Calculated properties

cesium rubidium silver antimonide (Cs3Rb2AgSb2) [R-3m] / DFT-r2SCAN / lowest optical phonon at the zone centre (negative if imaginary): 31.48 cm⁻¹ / mean electronic relative permittivity: 6.049 / long-wavelength refractive index (mean over directions): 2.459
Zr3In [P63/mmc] / DFT-HSE06 / lowest optical phonon at the zone centre (negative if imaginary): 100.2 cm⁻¹
ordered La3As1.5P0.5 [Cm], ε = +1.5% along [100], all other strain components zero / DFT-PBEsol / lowest optical phonon at the zone centre (negative if imaginary): 60.98 cm⁻¹
Mg2Zn2SnWO8 [C2/m] / SevenNet-l3i5 (machine-learned potential) / lowest optical phonon at the zone centre (negative if imaginary): 98.84 cm⁻¹